Computed values

1. Fe adatom on single-layer 1T-PtSe2: r²SCAN+rVV10 (remark: this method missed its lab check on barriers; may depend on the cell and k-mesh) lowest hopping diffusion barrier 0.444 eV
2. a single Sn adatom on Ir(100): RPBE (remark: the same calculation in r2SCAN+rVV10 missed its lab check on barriers) lowest hopping diffusion barrier 0.615 eV